formula, case, theory, remark, dissociation energy at 0 K [eV]
gas-phase dissociation TaCl4(NMe2)⁻ → TaCl3(NMe2)⁻ + Cl, -, ωB97M-V//ωB97X-D3(BJ), not checked against measurements; a ground state's spin is unsure; spin-contaminated, 4.71
gas-phase dissociation OPh⁻ → Ph⁻ + O, parent molecule: phenoxyl radical, ωB97M-V//ωB97X-D3(BJ), not checked against measurements, 6.58
gas-phase dissociation GaH3(NH3)⁺ (in loosely held pieces) → GaH3⁺ (as loosely held pieces) + NH3, -, ωB97M-V//ωB97X-D3(BJ), not checked against measurements, 2.50
Br⁺ elimination from NBr2⁺ in vacuum to yield NBr, -, ωB97M-V//ωB97X-D3(BJ), not checked against measurements, 3.60
the gas-phase dissociation GeHMe2⁻ → GeMe2⁻ + H, -, ωB97M-V//ωB97X-D3(BJ), not checked against measurements, 3.04
gas-phase dissociation ZrCp(NH2)⁺ → Zr(NH2) + Cp⁺, -, ωB97M-V//ωB97X-D3(BJ), not checked against measurements; a ground state's spin is unsure, 7.15
gas-phase dissociation TiCl3(OiPr)⁻ → TiCl3⁻ + OiPr, -, ωB97M-V//ωB97X-D3(BJ), not checked against measurements, 4.17
gas-phase dissociation MgCl(OEt)⁻ → Mg(OEt) + Cl⁻, -, ωB97M-V//ωB97X-D3(BJ), not checked against measurements, 1.89